gaseous SiHF3, name: trifluorosilane by ωB97M-V//ωB97X-D3(BJ) (remark: the ion is at best metastable) -> Si 3p character of the excess-electron orbital in the relaxed anion 45 %, Si 3s character of the excess-electron orbital in the relaxed anion 24 %, F 2p character of the excess-electron orbital in the relaxed anion 19 %, fraction of the relaxed anion's excess-electron orbital outside the occupied free-atom shells 8 %, rms radius of the anion orbital holding the extra electron after geometry relaxation 1.8 Å
gaseous SiH3SiH, name: silylsilylene by ωB97M-V//ωB97X-D3(BJ) -> Si 3p character of the excess-electron orbital in the relaxed anion 92 %, H 1s character of the excess-electron orbital in the relaxed anion 6 %, rms radius of the anion orbital holding the extra electron after geometry relaxation 2.0 Å
gaseous Si(O)MeF, name: fluoro(methyl)oxosilicon by ωB97M-V//ωB97X-D3(BJ) -> Si 3p character of the excess-electron orbital in the relaxed anion 32 %, Si 3s character of the excess-electron orbital in the relaxed anion 21 %, O 2p character of the excess-electron orbital in the relaxed anion 18 %, C 2p character of the excess-electron orbital in the relaxed anion 5 %, F 2p character of the excess-electron orbital in the relaxed anion 4 %, fraction of the relaxed anion's excess-electron orbital outside the occupied free-atom shells 13 %
gaseous SiH2(SMe), name: dihydrido(methanethiolato)silicon by ωB97M-V//ωB97X-D3(BJ) -> Si 3p character of the excess-electron orbital in the relaxed anion 68 %, Si 3s character of the excess-electron orbital in the relaxed anion 19 %, H 1s character of the excess-electron orbital in the relaxed anion 6 %, rms radius of the anion orbital holding the extra electron after geometry relaxation 1.8 Å
gaseous SiH(OEt)2, name: diethoxohydridosilicon by ωB97M-V//ωB97X-D3(BJ) -> Si 3p character of the excess-electron orbital in the relaxed anion 54 %, Si 3s character of the excess-electron orbital in the relaxed anion 23 %, O 2p character of the excess-electron orbital in the relaxed anion 9 %, H 1s character of the excess-electron orbital in the relaxed anion 9 %, rms radius of the anion orbital holding the extra electron after geometry relaxation 1.8 Å
gaseous SiHBr2, name: dibromosilyl radical by ωB97M-V//ωB97X-D3(BJ) -> Si 3p character of the excess-electron orbital in the relaxed anion 40 %, Br 4p character of the excess-electron orbital in the relaxed anion 27 %, Si 3s character of the excess-electron orbital in the relaxed anion 23 %, H 1s character of the excess-electron orbital in the relaxed anion 7 %, rms radius of the anion orbital holding the extra electron after geometry relaxation 2.0 Å
gaseous Si(NMe2)2(NEtMe), name: bis(dimethylamido)(ethylmethylamido)silicon by ωB97M-V//ωB97X-D3(BJ) -> Si 3p character of the excess-electron orbital in the relaxed anion 45 %, Si 3s character of the excess-electron orbital in the relaxed anion 21 %, N 2p character of the excess-electron orbital in the relaxed anion 20 %, H 1s character of the excess-electron orbital in the relaxed anion 5 %, C 2p character of the excess-electron orbital in the relaxed anion 4 %, rms radius of the anion orbital holding the extra electron after geometry relaxation 2.0 Å
gaseous SiF(NCO), name: fluoro(isocyanato)silicon by ωB97M-V//ωB97X-D3(BJ) -> Si 3p character of the excess-electron orbital in the relaxed anion 86 %, F 2p character of the excess-electron orbital in the relaxed anion 5 %, rms radius of the anion orbital holding the extra electron after geometry relaxation 2.2 Å
gaseous SiH2F, name: fluorosilyl radical by ωB97M-V//ωB97X-D3(BJ) -> Si 3p character of the excess-electron orbital in the relaxed anion 61 %, Si 3s character of the excess-electron orbital in the relaxed anion 21 %, H 1s character of the excess-electron orbital in the relaxed anion 9 %, F 2p character of the excess-electron orbital in the relaxed anion 6 %, rms radius of the anion orbital holding the extra electron after geometry relaxation 1.7 Å
gaseous Si2H4, name: disilene by ωB97M-V//ωB97X-D3(BJ) -> Si 3p character of the excess-electron orbital in the relaxed anion 84 %, Si 3s character of the excess-electron orbital in the relaxed anion 10 %, rms radius of the anion orbital holding the extra electron after geometry relaxation 2.4 Å
gaseous SiF(OMe), name: fluoro(methoxo)silicon by ωB97M-V//ωB97X-D3(BJ) (remark: the ion is at best metastable) -> Si 3p character of the excess-electron orbital in the relaxed anion 84 %, F 2p character of the excess-electron orbital in the relaxed anion 4 %, fraction of the relaxed anion's excess-electron orbital outside the occupied free-atom shells 7 %, rms radius of the anion orbital holding the extra electron after geometry relaxation 2.4 Å
gaseous Si(NCO)2, name: bis(isocyanato)silicon by ωB97M-V//ωB97X-D3(BJ) -> Si 3p character of the excess-electron orbital in the relaxed anion 84 %, C 2p character of the excess-electron orbital in the relaxed anion 7 %, O 2p character of the excess-electron orbital in the relaxed anion 6 %, rms radius of the anion orbital holding the extra electron after geometry relaxation 2.2 Å
gaseous Si(NCO), name: (isocyanato)silicon by ωB97M-V//ωB97X-D3(BJ) -> Si 3p character of the excess-electron orbital in the relaxed anion 91 %, rms radius of the anion orbital holding the extra electron after geometry relaxation 2.1 Å
gaseous SiI2, name: diiodosilylene by ωB97M-V//ωB97X-D3(BJ) -> Si 3p character of the excess-electron orbital in the relaxed anion 81 %, I 5p character of the excess-electron orbital in the relaxed anion 16 %, rms radius of the anion orbital holding the extra electron after geometry relaxation 2.1 Å
gaseous Si2, name: disilicon by ωB97M-V//ωB97X-D3(BJ) -> Si 3p character of the excess-electron orbital in the relaxed anion 98 %, rms radius of the anion orbital holding the extra electron after geometry relaxation 2.0 Å
gaseous SiMe2(NCO), name: (isocyanato)dimethylsilicon by ωB97M-V//ωB97X-D3(BJ) -> Si 3p character of the excess-electron orbital in the relaxed anion 54 %, Si 3s character of the excess-electron orbital in the relaxed anion 22 %, C 2p character of the excess-electron orbital in the relaxed anion 9 %, H 1s character of the excess-electron orbital in the relaxed anion 6 %, rms radius of the anion orbital holding the extra electron after geometry relaxation 2.0 Å
gaseous Si(NH2)3, name: triamidosilicon by ωB97M-V//ωB97X-D3(BJ) -> Si 3p character of the excess-electron orbital in the relaxed anion 42 %, Si 3s character of the excess-electron orbital in the relaxed anion 24 %, N 2p character of the excess-electron orbital in the relaxed anion 17 %, H 1s character of the excess-electron orbital in the relaxed anion 7 %, fraction of the relaxed anion's excess-electron orbital outside the occupied free-atom shells 6 %, rms radius of the anion orbital holding the extra electron after geometry relaxation 2.0 Å
gaseous SiEt, name: ethylsilicon by ωB97M-V//ωB97X-D3(BJ) -> Si 3p character of the excess-electron orbital in the relaxed anion 96 %, rms radius of the anion orbital holding the extra electron after geometry relaxation 2.0 Å
gaseous Si(OMe)3, name: trimethoxosilicon by ωB97M-V//ωB97X-D3(BJ) -> Si 3p character of the excess-electron orbital in the relaxed anion 38 %, Si 3s character of the excess-electron orbital in the relaxed anion 30 %, O 2p character of the excess-electron orbital in the relaxed anion 20 %, C 2p character of the excess-electron orbital in the relaxed anion 5 %, rms radius of the anion orbital holding the extra electron after geometry relaxation 1.8 Å
gaseous SiCl2(NMe2), name: dichloro(dimethylamido)silicon by ωB97M-V//ωB97X-D3(BJ) -> Si 3p character of the excess-electron orbital in the relaxed anion 37 %, Si 3s character of the excess-electron orbital in the relaxed anion 30 %, Cl 3p character of the excess-electron orbital in the relaxed anion 23 %, rms radius of the anion orbital holding the extra electron after geometry relaxation 1.9 Å
gaseous Si(NH2), name: amidosilicon by ωB97M-V//ωB97X-D3(BJ) (remark: a ground state's spin is unsure; the ion is at best metastable) -> Si 3p character of the excess-electron orbital in the relaxed anion 86 %, N 2p character of the excess-electron orbital in the relaxed anion 9 %, fraction of the relaxed anion's excess-electron orbital outside the occupied free-atom shells 5 %, rms radius of the anion orbital holding the extra electron after geometry relaxation 2.3 Å
gaseous Si(OSiH3), name: (siloxo)silicon by ωB97M-V//ωB97X-D3(BJ) -> Si 3p character of the excess-electron orbital in the relaxed anion 92 %, O 2p character of the excess-electron orbital in the relaxed anion 6 %, rms radius of the anion orbital holding the extra electron after geometry relaxation 2.1 Å
gaseous Si(CF3)3, name: tris(trifluoromethyl)silicon by ωB97M-V//ωB97X-D3(BJ) -> Si 3p character of the excess-electron orbital in the relaxed anion 57 %, Si 3s character of the excess-electron orbital in the relaxed anion 24 %, F 2p character of the excess-electron orbital in the relaxed anion 8 %, C 2p character of the excess-electron orbital in the relaxed anion 5 %, rms radius of the anion orbital holding the extra electron after geometry relaxation 1.7 Å
gaseous i-Si4H10, name: isotetrasilane by ωB97M-V//ωB97X-D3(BJ) -> Si 3p character of the excess-electron orbital in the relaxed anion 54 %, Si 3s character of the excess-electron orbital in the relaxed anion 25 %, H 1s character of the excess-electron orbital in the relaxed anion 14 %, fraction of the relaxed anion's excess-electron orbital outside the occupied free-atom shells 7 %, rms radius of the anion orbital holding the extra electron after geometry relaxation 2.7 Å